At the ωB97X-D3(BJ) level, gaseous S(NEt2)2 (name: bis(diethylamido)sulfur) shows a charge on the S atom from Hirshfeld population analysis (HPA) of 0.09 e, a least positive Hirshfeld charge on one diethylamido ligand of -0.05 e and a most positive Hirshfeld charge on one diethylamido ligand of -0.03 e.